Computed values

At the r2SCAN level, TbCoSi (terbium cobalt silicide) in No. 129 shows a unscreened plasma energy of free electrons of 2.36 eV, a lowest plasmon of 16.37 eV, a sunlight absorbed by an opaque piece of 50 %, a daylight through a 10 nm film of 30 % and a mean interband ε2 from 800 to 2500 nm of 29.
According to r2SCAN, the Sr-Ca-Pd compound Sr2Ca2Pd15 in No. 166 has a unscreened plasma energy of free electrons of 3.01 eV, a least unscreened plasma energy over polarisations of 2.84 eV, a lowest plasmon of 7.27 eV, a plasmonic quality −ε1/ε2 at 633 nm of 0.30, a sunlight absorbed by an opaque piece of 39 % and a daylight through a 10 nm film of 28 %.
At the r2SCAN level, the Ti-Nb-Zn compound Ti2NbZn3 in No. 123 shows a unscreened plasma energy of free electrons of 4.73 eV, a least unscreened plasma energy over polarisations of 3.13 eV, a lowest plasmon of 15.57 eV, a sunlight absorbed by an opaque piece of 43 %, a daylight through a 10 nm film of 24 % and a width of hyperbolic range of 0.00 eV.
At the r2SCAN level, Ti4CuAlN2 (titanium copper aluminum nitride) in No. 187 shows a unscreened plasma energy of free electrons of 3.12 eV, a least unscreened plasma energy over polarisations of 2.19 eV, a lowest plasmon of 15.70 eV, a sunlight absorbed by an opaque piece of 45 %, a daylight through a 10 nm film of 24 % and a width of hyperbolic range of 0.00 eV.